At the CCSD(T)//ωB97X-D3(BJ) level, GaF2⁻ formation through loss of neutral NH2 in DEA to gaseous GaF2(NH2) (remark: not checked against measurements) shows a thermochemical threshold at 0 K of 0.91 eV.
At the LAK with a full core hole on r2SCAN geometries level, an O atom (of a hydroxyl; neighbours Ga at 1.92 Å (which has 5 O), In at 2.21 Å (6 O), In at 2.52 Å (6 O); H at 0.969 Å; 0.97 Å from the defect) at interstitial H (charge +1; as a hydroxyl; nearest metals Ga at 2.4 Å, In at 2.6 Å, Ga at 2.9 Å, In at 3.0 Å and In at 3.2 Å) in non-crystalline In-Ga oxide of metal composition In:Ga = 1:1 (spectral broadening 1 eV, measured ZnO peak used as the energy calibration standard) (remark: such values missed their lab check; a learned potential made the glass) shows an onset energy of the oxygen K-edge NEXAFS spectrum at the 0.25 Mb level of 533.87 eV, a centre of gravity of the oxygen K-edge X-ray absorption spectrum over 528–548 eV of 539.45 eV, a position of the 1st of 2 absorption peaks at the O K edge of 535.4 eV and an O K-edge NEXAFS peak energy (2nd peak out of 2) of 539.2 eV.
At the r2SCAN on HSE06 geometries level, a vacancy–vacancy defect pair (V_O–V_O) in monoclinic hafnium(IV) oxide (P2_1/c, No. 14) (charge -3, spin 1/2, on the O site with 4 Hf at a mean 2.20 Å and the O site with 4 Hf at a mean 2.20 Å, about Ci symmetry, nucleus: Hf with 7 O at 2.06 to 2.26 Å, 3.37 Å from the atom with the most spin, mean of 2 alike) shows a spin-up minus spin-down electron count in the atom's Voronoi cell of 0.004 electrons.
At the ωB97X-D3(BJ) level, the gas-phase reaction HF + Si(O)(OSiH3)2 → SiF(OH)(OSiH3)2 (second reactant: a molecular model of a silanone, which is an Si=O; surface modeled: silica) shows a reaction-centre Si charge in the product by Hirshfeld partitioning of 0.62 e.
According to PBEsol, Pt_4 adsorbed on NH-for-N substituted TiN(111) (the next N layer fully replaced by NH) (unreacted adsorbed state) (remark: the same calculation in r2SCAN+rVV10 missed its lab check; rests on an intact structure that is metastable against reacting with the surface; an idealized termination) has an energy of the heaped or upright form less the flat-lying form of -1.80 eV.
At the rev-vdW-DF2//r2SCAN+rVV10 level, the etch step (*N)3SiF + HF(g) + H2O(g) → (*N)2SiF2 + *NH + H2O(g) (HF breaking the Si-N back bond, with H2O as the proton's relay) on amorphous Si3N4 with 4.3 NH2 and 4.3 NH per nm² (at the Si that starts bonded to F at 1.61, N at 1.74, N at 1.74 and N at 1.75 Å, whose 1.74 Å bond breaks, 1.16 nm² cell) (remark: not checked against measurements; its edge-sharing tetrahedra may be unusually reactive; one patch of a glass that a learned potential made; one site of one small amorphous model; the surface is metastable, as it has a lower form) shows an energy of reaction for infinitely separated reactants and products of -1.03 eV, a final-state energy relative to the separated reactants (products still adsorbed) of -1.67 eV and a desorption energy of the gas-phase product of 0.63 eV.
At the r2SCAN on HSE06 geometries level, a F–F defect pair (F_i–F_i) in bixbyite diindium trioxide (Ia-3, No. 206) (charge -1, spin 1/2, about C1 symmetry, nucleus: In with 6 O at 2.07 to 2.21 Å, 2.13 Å from the atom with the most spin) (remark: the isotropic part lacks core polarization) shows a ¹¹⁵In isotropic hyperfine constant of -97.6 MHz and a ¹¹⁵In dipolar hyperfine coupling T (A∥ = A_iso + 2T) of -2.42 MHz.
At the optB88-vdW//rev-vdW-DF2 level, TaHF4_ads → TaF4_ads + H_ads on aluminum-terminated Al3Ta(110) (remark: this method puts whole depositions too far uphill) shows a reaction energy at infinite separation of the adsorbed species of 0.32 eV.
According to transition-state theory on r2SCAN+rVV10, the reaction Ru(EtCp)2 → Ru(EtCp)* + EtCp* (Ru(EtCp)2 = bis(ethylcyclopentadienyl)ruthenium) at a full inhibitor layer of (dimethylamino)trimethylsilane (bound by SiMe3(NMe2) → SiC5H14N* + ½ H2; 2.0 per nm²), less one molecule per cell, on clean (0001) surface of cobalt (cell footprint 1.47 nm², gas pressure set to 10 Pa) (remark: not checked against measurements; from a constrained structure, not a true saddle; with estimated vibrations) has an Arrhenius activation energy at 250 °C, relative to the adsorbed state of 0.89 eV, a log10(ν / s⁻¹) of the reaction out of the adsorbed state at 250 °C of 13.1, a common logarithm of the forward reaction rate coefficient (per second, from the adsorbed state) at 250 °C of 4.5, a log10(k_rev/s⁻¹) at 250 °C of -1.2 and a log₁₀ of the forward reaction rate per surface site (s⁻¹) at 250 °C, back reaction ignored of 1.7.
According to RPBE ΔSCF on r2SCAN+rVV10 geometries, a C atom (bonded to 2 H, C and Ga, and to Ru of the surface; one of 3 alike) of intact adsorbed GaEt3 on pristine ruthenium (0001) substrate (coverage 0.99 × 10¹⁴ cm⁻²) (remark: not checked against measurements; at best metastable, as a reacted form is lower) has a core-level C 1s binding-energy shift (relative to C bonded to 2 H, C and Ga in gaseous GaEt3, after adding the adsorbate-free surface's work function) of -1.03 eV.
According to rev-vdW-DF2, substitutional Si on the Ni site 1.7 Å beneath the Ni/Si-terminated (111) surface of NiSi (cell edges b₀ < a₀ < c₀) (remark: metastable, as the impurity lies lower away from the site) has a height h of Si above the top atoms of the bare surface of -1.44 Å, a Si displacement from the ideal lattice site of 0.30 Å, a distance between Si and its nearest Si neighbour of 2.42 Å, a nearest Si–Ni separation of 2.52 Å, a Bader charge of the silicon atom of 0.04 e and a largest host-lattice atomic displacement u_max of 0.45 Å.
At the PBE0-D3(BJ) level, gaseous Sb(NHMe)3 shows a molecular dipole moment of 0.54 D, a HOMO eigenvalue of -6.11 eV, a computed ε_LUMO − ε_HOMO of 5.67 eV, a zero-point energy (ZPE) of 424.9 kJ mol⁻¹, a S° at T = 298 K of 446 J/(mol K) and a calculated harmonic wavenumber of the strongest IR absorption band of 2988 1/cm.